Simulation summary

We ran DFT (r2SCAN) on a Zn atom (bonded to 4 O; 3.64 Å from the defect) at an O vacancy holding one H (charge -1; as H on metal; the missing O was bonded to 1 In and 3 Zn; nearest metals Zn at 1.7 Å, Zn at 1.9 Å, In at 2.1 Å, Zn at 2.6 Å and Zn at 2.9 Å) in amorphous In-Zn-O with In:Zn = 1:5 (remark: such values missed their lab check; a learned potential made the glass; it may ionize in a larger cell; metals trap two of the electrons, and in HSE06 such forms are almost never as stable as charge +1) and found that its ⁶⁷Zn quadrupolar coupling constant C_Q is 27.6 MHz and its asymmetry parameter η of the electric field gradient tensor is 0.47.
When a Zn atom (bonded to 3 O; to 4 O without the defect; 1.76 Å from the defect) at an O vacancy holding one H (charge -1; as H on metal; the missing O was bonded to 1 In and 2 Zn; nearest metals Zn at 1.6 Å, Zn at 1.8 Å, In at 1.8 Å, Zn at 2.8 Å and In at 2.9 Å) in amorphous mixed oxide of indium, gallium and zinc in the atomic proportions 1:1:4 is calculated with LAK on r²SCAN geometries (remark: such values missed their lab check; a learned potential made the glass; metals trap two of the electrons, and in HSE06 such forms are almost never as stable as charge +1), the ⁶⁷Zn quadrupolar coupling constant C_Q is 18.4 MHz.
When a Zn atom (bonded to 3 O; to 4 O without the defect; 2.99 Å from the defect) at an O vacancy holding two H (charge +2; as one H on metal and a hydroxyl; the missing O was bonded to 3 In and 1 Zn; nearest metals In at 2.2 Å, In at 2.4 Å, Zn at 2.5 Å, In at 3.1 Å and In at 3.2 Å) in amorphous mixed oxide of indium, gallium and zinc in the atomic proportions 1:3:6 is calculated with HSE06 on r²SCAN geometries (remark: such values missed their lab check; a learned potential made the glass), the ⁶⁷Zn quadrupolar coupling constant C_Q is 53.2 MHz.
We ran DFT (r2SCAN) on a Zn atom (bonded to 4 O; 3.44 Å from the defect) at an O vacancy holding one H (charge +1; as H on metal; the missing O was bonded to 4 Zn; nearest metals Zn at 1.7 Å, Zn at 1.9 Å, Zn at 2.1 Å, Zn at 2.4 Å and Zn at 3.4 Å) in amorphous Ga-Zn oxide (Ga:Zn = 1:2) (remark: such values missed their lab check; a learned potential made the glass) and found that its ⁶⁷Zn quadrupolar coupling constant C_Q is 31.9 MHz and its asymmetry parameter η of the electric field gradient tensor is 0.44.
We ran DFT (r2SCAN) on a Zn atom (bonded to 4 O; 2.63 Å from the defect) at interstitial H (charge +1; as a hydroxyl; nearest metals Ga at 2.6 Å, Zn at 2.6 Å, In at 2.7 Å, In at 2.7 Å and In at 2.7 Å) in amorphous mixed oxide of indium, gallium and zinc in the atomic proportions 2:3:1 (remark: such values missed their lab check; a learned potential made the glass; the structure isn't a minimum in HSE06; includes a lasting rearrangement of the glass; the sign means little, as η is near 1) and found that its ⁶⁷Zn quadrupolar coupling constant C_Q is -33.8 MHz and its asymmetry parameter η of the electric field gradient tensor is 0.93.
We ran HSE06 on r²SCAN geometries on a Zn atom (bonded to 4 O and 1 H; to 3 O without the defect; 2.07 Å from the defect) at an O vacancy holding one H (charge +1; as H on metal; the missing O was bonded to 2 Ga and 1 Zn; nearest metals Ga at 2.1 Å, Zn at 2.4 Å, Ga at 2.5 Å, Ga at 2.6 Å and Zn at 3.2 Å) in amorphous Ga-Zn-O with Ga:Zn = 2:1 (remark: such values missed their lab check; a learned potential made the glass) and found that its ⁶⁷Zn quadrupolar coupling constant C_Q is 37.1 MHz.
When a Zn atom (bonded to 4 O; 3.49 Å from the defect) at an O vacancy (charge +2; the missing O was bonded to 1 Ga and 2 Zn; nearest metals Zn at 1.8 Å, Zn at 1.8 Å, Ga at 2.9 Å, Zn at 3.1 Å and Zn at 3.5 Å) in amorphous Ga-Zn-O with Ga:Zn = 1:5 is calculated with LAK on r²SCAN geometries (remark: such values missed their lab check; a learned potential made the glass), the ⁶⁷Zn quadrupolar coupling constant C_Q is 22.3 MHz.
When a Zn atom (bonded to 4 O and 1 H; to 5 O without the defect; 2.13 Å from the defect) at interstitial H (charge -1; as H on metal; nearest metals Zn at 1.5 Å, Zn at 1.8 Å, Zn at 2.1 Å, Zn at 2.7 Å and Zn at 3.1 Å) in amorphous In-Zn oxide (In:Zn = 1:3) is calculated with DFT (r2SCAN) (remark: such values missed their lab check; a learned potential made the glass; usually not the lowest form at this charge; the sign means little, as η is near 1), the ⁶⁷Zn quadrupolar coupling constant C_Q is 24.6 MHz and the asymmetry parameter η of the electric field gradient tensor is 0.92.
We ran HSE06 on r²SCAN geometries on a Zn atom (bonded to 5 O at 1.97 to 2.24 Å) in amorphous In-Zn-O with In:Zn = 2:1 (quenched structure 7, no defects) (remark: such values missed their lab check; a learned potential made the glass) and found that its ⁶⁷Zn quadrupolar coupling constant C_Q is -9.1 MHz.
We ran DFT (r2SCAN) on a Zn atom (bonded to 4 O; 3.39 Å from the defect) at interstitial H (charge -1; as H on metal; nearest metals Zn at 1.7 Å, In at 1.9 Å, Zn at 2.9 Å, Zn at 3.4 Å and Ga at 3.5 Å) in amorphous In-Ga-Zn oxide (In:Ga:Zn = 2:1:3) (remark: such values missed their lab check; a learned potential made the glass; usually not the lowest form at this charge; includes a lasting rearrangement of the glass; the sign means little, as η is near 1) and found that its ⁶⁷Zn quadrupolar coupling constant C_Q is -24.1 MHz and its asymmetry parameter η of the electric field gradient tensor is 0.92.
When a Zn atom (bonded to 4 O; 3.83 Å from the defect) at interstitial H (charge +1; as a hydroxyl; nearest metals Zn at 2.5 Å, Ga at 2.5 Å, Zn at 2.5 Å, In at 2.7 Å and In at 2.7 Å) in amorphous mixed oxide of indium, gallium and zinc in the atomic proportions 2:1:2 is calculated with LAK on r²SCAN geometries (remark: such values missed their lab check; a learned potential made the glass; includes a lasting rearrangement of the glass), the ⁶⁷Zn quadrupolar coupling constant C_Q is -20.4 MHz.
We ran LAK on r²SCAN geometries on a Zn atom (bonded to 5 O; 3.72 Å from the defect) at an O vacancy holding one H (charge -1; as H on metal; the missing O was bonded to 2 In, 1 Ga and 1 Zn; nearest metals Ga at 1.6 Å, In at 2.1 Å, In at 2.2 Å, Zn at 2.9 Å and Zn at 3.0 Å) in amorphous mixed oxide of indium, gallium and zinc in the atomic proportions 3:2:1 (remark: such values missed their lab check; a learned potential made the glass; it may ionize in a larger cell; metals trap two of the electrons, and in HSE06 such forms are almost never as stable as charge +1) and found that its ⁶⁷Zn quadrupolar coupling constant C_Q is 6.8 MHz.
When a Zn atom (neighbours O at 1.94, 1.99 and 2.14 Å; H at 1.58 Å; nearest metal Zn at 2.77 Å; 1.58 Å from the defect) at an O vacancy with one H 3.7 Å away (charge -1; as H on metal; the missing O was bonded to 2 In and 2 Zn; the metals nearest to the vacant site are Zn at 1.8 Å, In at 2.0 Å, Zn at 2.3 Å, In at 2.7 Å and In at 3.4 Å) in amorphous In-Ga-Zn oxide (In:Ga:Zn = 5:1:6) is calculated with HSE06 on r²SCAN geometries (remark: such values missed their lab check; a learned potential made the glass; it may ionize in a larger cell; metals trap two of the electrons, and in HSE06 such forms are almost never as stable as charge +1), the ⁶⁷Zn quadrupolar coupling constant C_Q is 24.9 MHz and the asymmetry parameter η of the electric field gradient tensor is 0.67.
When a Zn atom (bonded to 4 O; 3.53 Å from the defect) at interstitial H (charge +1; as a hydroxyl; nearest metals Ga at 2.4 Å, Ga at 2.5 Å, Ga at 2.6 Å, Zn at 2.9 Å and Zn at 3.1 Å) in amorphous Ga-Zn-O with Ga:Zn = 1:1 is calculated with DFT (r2SCAN) (remark: such values missed their lab check; a learned potential made the glass; includes a lasting rearrangement of the glass), the ⁶⁷Zn quadrupolar coupling constant C_Q is 22.5 MHz and the asymmetry parameter η of the electric field gradient tensor is 0.23.
We ran DFT (r2SCAN) on a Zn atom (bonded to 5 O at 1.93 to 2.16 Å) in amorphous mixed oxide of indium, gallium and zinc in the atomic proportions 1:1:2 (quenched structure 8, no defects) (remark: such values missed their lab check; a learned potential made the glass) and found that its ⁶⁷Zn quadrupolar coupling constant C_Q is 27.1 MHz and its asymmetry parameter η of the electric field gradient tensor is 0.89.
We ran HSE06 on r²SCAN geometries on a Zn atom (bonded to 4 O; 3.17 Å from the defect) at an O vacancy holding two H (charge 0; as two H on metals; the missing O was bonded to 1 In and 3 Zn; nearest metals Zn at 1.8 Å, In at 1.9 Å, Zn at 2.0 Å, Zn at 3.2 Å and Zn at 3.2 Å) in low-density amorphous InGaZnO4 (4.75 g/cm³) (remark: such values missed their lab check; a learned potential made the glass; includes a lasting rearrangement of the glass) and found that its ⁶⁷Zn quadrupolar coupling constant C_Q is -7.8 MHz.